r2SCAN predicts that a Ga atom (bonded to 4 O; 3.19 Å from the defect) at interstitial H (charge -1; as H on metal; nearest metals In at 1.8 Å, In at 2.0 Å, In at 2.1 Å, Ga at 3.2 Å and In at 3.5 Å) in amorphous In-Ga oxide (In:Ga = 2:1) (remark: such values missed their lab check; a learned potential made the glass; usually not the lowest form at this charge) has a nuclear quadrupole coupling constant C_Q of ⁷¹Ga of 7.4 MHz and an electric field gradient asymmetry parameter of 0.58.

r2SCAN+rVV10 gives o-HfO2 (Pca2_1) anion-doped with Se on 1.56% of the anion sublattice (zero stress, Hf32O63Se supercell, homogeneous switching with the polar and spacer layers exchanging roles) a transition-state cell volume normalized per cation site of 35.45 Å³ and a computed E_gap (at the transition state) of 4.12 eV.

DD-r2SCAN gives Cu incorporated on the Si sublattice (CuSi) in sinoite (disilicon dinitride oxide) (net magnetization 3 μB (q = 0), 2 μB (q = -1)) (remark: such values missed their lab check) an Eem for electron capture at q = 0 (vertical, if radiative) of 4.90 eV, a vertical photoionization energy for electron emission from charge state -1 of 6.97 eV, a vertical transition energy for radiative hole capture, initial charge state -1 of 1.08 eV and an E_opt (vertical), hole photoionization to the valence band from charge 0 of 3.15 eV.

r2SCAN predicts that an H atom (neighbours Ga at 1.63 Å (which has 3 O), In at 2.29 Å (4 O), In at 2.31 Å (5 O); nearest O at 2.56 and 2.62 Å) at an O vacancy holding one H (charge 0; as H on metal; the missing O was bonded to 2 In and 1 Ga; nearest metals Ga at 2.0 Å, In at 2.1 Å, In at 2.2 Å, In at 3.2 Å and Zn at 3.3 Å) in a-InGaZnO (In:Ga:Zn = 1:2:1) (remark: not checked against measurements; a learned potential made the glass; it may ionize in a larger cell; this form is never the stable one in HSE06) has an isotropic hyperfine constant A_iso of ¹H of 43 MHz, a weakest principal hyperfine coupling to the hydrogen-1 nucleus of 35.3 MHz, a principal ¹H hyperfine coupling constant of intermediate magnitude of 35.6 MHz and a strongest principal hyperfine coupling to the hydrogen-1 nucleus of 58.3 MHz.

r2SCAN ΔSCF on r2SCAN+rVV10 geometries predicts that a Ta atom (in C6H18N3Ta; bonded to 3 N, and to 2 O of the surface) of the adsorbed product of the step O-H* + O-Ta(NMe2)4* → (O)2Ta(NMe2)3* + HNMe2 (earlier: Ta(NMe2)5 binds at O-H and loses NMe2 as HNMe2) on a-InGaZnO4 (6.9 OH/nm²) (coverage 0.86 × 10¹⁴ cm⁻²) (remark: its lab check passed, but had no case like this; one small patch, and a learned potential made the glass; the surface is metastable, as it has a lower form; its calibration, in a metal, may not carry over; the product may have lower forms; less sure for a transition metal in a compound) has a Ta 4f7/2 core ionization energy (relative to the vacuum level of the surface with no adsorbate, calibrated using one experimental peak) of 30.33 eV.

ωB97X-D3(BJ) gives the gas-phase protolysis TiH3Cl + H2 → TiH4 + HCl a newly formed Ti–H bond distance in product 1 of 1.69 Å, a BO_Mayer(Ti–H) of the new bond in product 1 of 0.97, a q_Ti (Hirshfeld, product 1) of 0.57 e, a H-Cl distance (new bond, second product) of 1.28 Å and a Mayer bond order of the second product's new hydrogen–chlorine bond of 0.99.

PBEsol predicts that the band of the Hf-Cl stretch of Cl bonded to Hf (mixed with the antisymmetric Hf-O stretch of OH bonded to two Hf; Hf-O stretch of OH bonded to two Hf; 2 modes per cell) at the reacting site before the step O-H* + O-HfCl3* → (O)2HfCl2* + HCl (earlier: HfCl4 binds at O-H and loses Cl as HCl) on amorphous HfO2 with a surface OH density of 6.7 nm⁻² (1.2 nm² per periodic cell) (remark: not checked against measurements; one small patch, and a learned potential made the glass; less sure, as it couples to atoms that were held) has an infrared intensity I⊥ (per cell, field perpendicular to the surface plane) of 1.9 km/mol.

r2SCAN+rVV10 gives the reaction Si-O + NH3 → Si-NH2 + H-O of one molecule with one Si-O bond in amorphous TiSi2O6 network (at one 1.66 Å bond picked for a low transition state, with the attacked Si bonded to 4 O, and the leaving O to 1 Si and 1 Ti at an angle of 142° to the bond, before the molecule comes) (remark: a learned potential made the glass) a q_Bader(attacked Si) of 3.25 e and a Bader charge of the leaving oxygen of -1.36 e.

r2SCAN+rVV10//rev-vdW-DF2 gives CCHCH2CHCCHC* on Pt(111) (remark: the same calculation in rev-vdW-DF2 missed its lab check) an energy of formation from CH4(g) and H2(g) of 7.30 eV.

r2SCAN predicts that a freestanding 2.98 nm thick membrane with (001) surface orientation, made of titanium disilicide (TiSi2) in Fddd (a < b < c setting, 14 atomic planes, ordered F adatoms on the top face, coverage 5.1 nm⁻²) has a relaxed interlayer distance between layers 1 and 2 from the top of 2.158 Å, a relaxed interlayer distance between layers 2 and 3 from the top of 2.146 Å and a relaxed interlayer distance between layers 3 and 4 from the top of 2.128 Å.

RPBE on rescaled r2SCAN geometries predicts that decohesion between adjacent (10-11) planes in rhenium (Re) in P63/mmc (cut between atomic planes 1.75 Å apart, reconstructed in a cell of 5.24 × 5.51 Å at 105°) (remark: not checked against measurements; in r2SCAN the structure is unstable, or nearly so, even before it's strained) has a Griffith work of fracture after relaxation (both fracture surfaces together, lowest-energy structure identified by r2SCAN) of 6.19 J m-2.

r2SCAN+rVV10 gives Nb(110) + 9.8 S/nm² (adsorbed on the bare surface) (0.92 nm² slab cell) (remark: a rebuilt layer, which a real surface needn't reach; from a provisional projection) an initial-state average ICOHP of the back bonds to Nb left unbroken, for surface Nb that gains 3 added S neighbours of -2.13 eV and a final-state average ICOHP of the unbroken back bonds to Nb of surface Nb atoms having 3 added S neighbours of -1.73 eV.

optB88-vdW on rev-vdW-DF2 geometries predicts that an ordered monolayer of the alcohol C12H26O (R-OH → RO* + H*, R = dodecyl, H* on a surface anion) on bare monoclinic ZrO2(001) (remark: this kind of calculation missed its lab check; at one density or more, includes a rearrangement of the surface) has a surface coverage giving the lowest energy per molecule, out of 2.48 and 3.73 of 3.73 molecules/nm².

harmonic transition-state theory on optB88-vdW//rev-vdW-DF2 gives the reaction Ru(cymene)(tmm)* → Ru(cyclo[C(C(CH3)2)CHCHC(CH3)CHCH])(tmm)* + H* on Ru(0001) precovered with 7.5 NH per nm² (1.59 nm² cell, cymene: p-cymene, tmm: trimethylenemethane) (remark: the same calculation in rev-vdW-DF2 missed its lab check on clean surfaces' barriers; the layer has a lower arrangement that the search missed; may be too fast, as any rise to the separated fragments isn't counted) a log10 of the forward rate constant in s⁻¹ at 200 °C of 0.9, a log10 of the forward rate constant in s⁻¹ at 300 °C of 2.8 and a log10 of the forward rate constant in s⁻¹ at 400 °C of 4.2.

PBEsol ΔSCF on r2SCAN+rVV10 geometries gives a Cl atom (in Cl3Si; bonded to Si; Cl-Si 2.01 Å; one of 2 alike) of reacted SiCl4 (split into Cl3Si (on O) and Cl (on In)) on clean (111) facet of bixbyite-structured In2O3 (coverage 0.56 × 10¹⁴ cm⁻²) (remark: not checked against measurements; other products may be lower) an EB(Cl 2p3/2) − EB(Cl 2p3/2, Cl bonded to Si in SiCl4 gas) of -1.04 eV.

LAK with a full core hole on r2SCAN geometries gives an O atom (neighbours Ga at 1.87 Å (which has 5 O), Ga at 1.92 Å (4 O), In at 2.33 Å (6 O), In at 2.45 Å (6 O); 1.84 Å from the defect) at an O vacancy (charge +2; the missing O was bonded to 3 In and 1 Ga; nearest metals In at 2.1 Å, Ga at 2.4 Å, In at 2.5 Å, In at 2.7 Å and Ga at 3.3 Å) in amorphous ternary oxide containing indium and gallium in a mole ratio of 3 to 1 (broadening of 1 eV, energy axis shifted so the ZnO peak matches experiment) (remark: such values missed their lab check; a learned potential made the glass) an O K-edge onset energy (σ = 0.25 Mb) of 531.94 eV, a centroid energy of the O K-edge absorption spectrum between 528 and 548 eV of 538.75 eV, a 1st peak energy in O K-XANES (of 3 peaks) of 533.8 eV, an O K-edge NEXAFS peak energy (2nd peak out of 3) of 539.2 eV and an energy of the 3rd of 3 peaks in the O K-edge XAS spectrum of 542.5 eV.

HISS gives interstitial hydrogen in amorphous indium tungsten oxide (In:W = 14:1) (sample-averaged, EF = CBM, ½H2 reference) (remark: a learned potential made the glass; not checked against measurements; single trapped electrons weren't searched, and may be lower in hybrids) an E_f at the most stable site (q = +1) of -1.21 eV and a lowest formation energy over sites at charge -1, considering only hydride configurations at -1 of 0.48 eV.

RPBE-D3(0) on r2SCAN+rVV10 geometries predicts that one H2 molecule on free-standing pristine monolayer 1H-MoS2 (remark: r2SCAN+rVV10 missed its lab check on the few such cases measured; one such state, which may not be the lowest) has an energy relative to the free gas, dissociated and chemisorbed of 2.83 eV.

harmonic transition-state theory on rev-vdW-DF2 gives the reaction BOC(CF3)(CHC(CF3)(O))* → hfac* + B* on Rh(100) (hfac: hexafluoroacetylacetonate) (remark: this method missed its lab check on barriers) a log10 of the forward rate constant in s⁻¹ at 200 °C of 2.1, a log10 of the forward rate constant in s⁻¹ at 300 °C of 4.1, a log10 of the forward rate constant in s⁻¹ at 400 °C of 5.4 and a log10 of the reverse rate constant in s⁻¹ at 300 °C, per site at unit coverages of 5.0.

r2SCAN on HSE06 geometries gives a C–Ca defect pair (CAl–CaAl) in α-aluminium oxide in R-3c (charge +1, spin 1/2, about C1 symmetry, nucleus: O with 3 Al at 1.78 to 1.94 Å, 2.2 Å from the atom with the most spin) (remark: a lower, rearranged state exists; in a test radical the isotropic part was over 25% off the all-electron value) an isotropic hyperfine interaction with the oxygen-17 nucleus of -74.0 MHz and an axial component of the ¹⁷O hyperfine tensor, (A∥ − A_iso)/2 of -42.3 MHz.

ωB97X-D3(BJ) predicts that gaseous Co(CO)(NO)(PMe3)⁺ (doublet, cation of: carbonyl(nitrosyl)(trimethylphosphine)cobalt) has a net Hirshfeld charge on the Co atom of 0.22 e, a Hirshfeld charge on the CO ligand of 0.17 e, a Hirshfeld fragment charge, NO of 0.14 e, a Hirshfeld q(PMe3) of 0.47 e, a Hirshfeld Nα − Nβ for the Co atom of 1.78 and an integrated spin density on the CO ligand (Hirshfeld partitioning) of 0.01.

r2SCAN with half a core hole predicts that an O atom (neighbours Zn at 1.89 Å (which has 3 O), Zn at 1.99 Å (4 O), In at 2.16 Å (4 O), In at 2.28 Å (6 O); 2.69 Å from the defect) at an O vacancy (charge 0; the missing O was bonded to 2 In and 2 Zn; nearest metals Zn at 1.6 Å, In at 1.9 Å, In at 2.2 Å, Zn at 2.4 Å and In at 3.5 Å) in a-InGaZnO (In:Ga:Zn = 2:1:1) (remark: such values missed their lab check; a learned potential made the glass) has an O K-edge absorption onset shift relative to the same atom without the defect of -0.90 eV and an O K-edge absorption centroid shift relative to the same atom without the defect of -0.27 eV.

PBEsol ΔSCF on r2SCAN+rVV10 geometries gives a Ga atom (in C6H18ClGaSbSi2; bonded to Cl and Sb, and to 2 O of the surface) of the adsorbed product of the step O-GaCl2* + Sb(SiMe3)3 → O-GaCl(Sb(SiMe3)2)* + SiMe3Cl (earlier: GaCl3 monomer binds at O-H and loses Cl as HCl) on α-cristobalite SiO2(101) with 4.9 single silanols per nm² (coverage 0.61 per nm²) (remark: its lab check passed, but had no case like this; its calibration, in a metal, may not carry over; the product may have lower forms; less sure, as electrons probably drifted into a level that the hole pulls down) a Ga 2p3/2 core ionization energy (relative to the vacuum level of the surface with no adsorbate, calibrated using one experimental peak) of 1123.30 eV.

RPBE//rev-vdW-DF2 gives an adlayer of atomic Cu on Al/Cu-terminated η2-CuAl(001) (axes b < c < a) (slab cell with a surface area of 1.23 nm²) (remark: not checked against measurements; lies above a mixture of thinner and denser layers in rev-vdW-DF2) an average formation energy per adsorbed species at 2.4 per square nanometre, referred to solid copper of 0.04 eV, an average formation energy per adsorbed species at 4.1 per square nanometre, referred to solid copper of 0.00 eV, an average formation energy per adsorbed species at 10.6 per square nanometre, referred to solid copper of 0.00 eV, an average formation energy per adsorbed species at 12.2 per square nanometre, referred to solid copper of 0.01 eV, an average formation energy per adsorbed species at 14.6 per square nanometre, referred to solid copper of 0.02 eV and an average formation energy per adsorbed species at 16.2 per square nanometre, referred to solid copper of 0.03 eV.